Computed values

| Compound | Symmetry | System | Theory | Remark | Result |
|---|---|---|---|---|---|
| tetragonal CdMnPSr | P4/nmm, No. 129 | - | PET-OMat-S (machine-learned potential) | - | softest optical mode frequency at q = 0 (negative if unstable) -41.05 cm^-1 |
| tetragonal Al3Ti2 | I4/mmm, No. 139 | - | PET-OMat-S (machine-learned potential) | - | volume 16.2 Å3/atom |
| monoclinic Ga2In2S5Se | C2, No. 5 | - | DFT (PBEsol) | - | VRH shear modulus G 24.09 GPa; polycrystalline Young's modulus (Hill) 65.75 GPa; VRH Poisson's ratio 0.364; longitudinal wave speed c_L in a polycrystal 4.788 km/s; aggregate shear-wave velocity V_S 2.211 km/s; Θ_D (elastic) 270.9 K |
| InB4Sb5 | Imm2 | - | DFT (PBEsol) | - | ΔH_f 0.40 eV atom⁻¹ |
| TaWMo3 | Cm | - | MACE-MPA-0 (machine-learned potential) | - | volume 16.3 Å3/atom |
| cubic Ni4PdTi | F-43m, No. 216 | - | PET-OMat-S (machine-learned potential) | - | softest optical mode frequency at q = 0 (negative if unstable) 89.24 cm^-1 |
| orthorhombic Ga2In2SeTe3 | Fmm2, No. 42 | - | DFT-LDA | doubtful: it includes the strain energy of another functional's geometry | ΔH_f -0.31 eV atom⁻¹ |
| tetragonal AgGa2Ta | P4/mmm, No. 123 | in the unit cell of TaCuGa2 | DFT (r2SCAN) | - | second-order elastic constant C13 163.1 GPa; second-order elastic constant C33 316.1 GPa; second-order elastic constant C44 87.82 GPa; VRH Poisson's ratio 0.326; longitudinal wave speed c_L in a polycrystal 5.343 km/s; aggregate shear-wave velocity V_S 2.714 km/s |